First-principles data

## ordered Mg0.5Hg0.5O [R-3m], temperature: 300, bands: hse06, carriers: holes, doping: 19
phonons at Γ and the response to a field (r2SCAN) results
ε_static as supplied to AMSET: 8.2
effective POP energy: 64 meV

## LuCuTe2 [P3m1], temperature: 600, bands: hse06, carriers: electrons, doping: 20
phonons at Γ and the response to a field (r2SCAN+rVV10) results
ε_static as supplied to AMSET: 16.7
effective POP energy: 18 meV

## TaHS2 [P63/mmc], temperature: 300, bands: hse06, carriers: holes, doping: 19
phonons at Γ and the response to a field (r2SCAN+rVV10) results
ε_static as supplied to AMSET: 9.5
effective POP energy: 48 meV

## YBiBr6 [P312], temperature: 300, bands: hse06, carriers: holes, doping: 19
phonons at Γ and the response to a field (r2SCAN) results
ε_static as supplied to AMSET: 7.9
effective POP energy: 22 meV

## ErTeI [Pmmn], temperature: 300, carriers: holes, doping: 19
phonons at Γ and the response to a field (PBEsol) results
ε_static as supplied to AMSET: 13.5
effective POP energy: 17 meV

## NaScS2 [I41/amd], temperature: 300, bands: hse06, carriers: holes, doping: 19
phonons at Γ and the response to a field (r2SCAN) results
ε_static as supplied to AMSET: 27.1
effective POP energy: 41 meV

## Ag3TaTe4 [P-43m], temperature: 300, bands: hse06, carriers: electrons, doping: 19
phonons at Γ and the response to a field (r2SCAN) results
ε_static as supplied to AMSET: 6.9
effective POP energy: 13 meV

## Li4ZnN2 [R-3m]
phonons at Γ and the response to a field (r2SCAN) results
ε_static as supplied to AMSET: 9.2
effective POP energy: 71 meV

## platinous iodide [C2/m], temperature: 300, carriers: electrons, doping: 19
phonons at Γ and the response to a field (r2SCAN+rVV10) results
ε_static as supplied to AMSET: 7.0
effective POP energy: 15 meV

## Li2CoRhS4 [P-3m1], temperature: 300, bands: hse06, carriers: holes, doping: 19
phonons at Γ and the response to a field (r2SCAN) results
ε_static as supplied to AMSET: 16.6
effective POP energy: 43 meV

## KSbS2 [C2/c], temperature: 300, bands: hse06, carriers: holes, doping: 19
phonons at Γ and the response to a field (r2SCAN) results
ε_static as supplied to AMSET: 16.1
effective POP energy: 27 meV

## KHoS2 [P63/mmc], temperature: 300, carriers: holes, doping: 19
phonons at Γ and the response to a field (PBEsol) results
ε_static as supplied to AMSET: 12.2
effective POP energy: 35 meV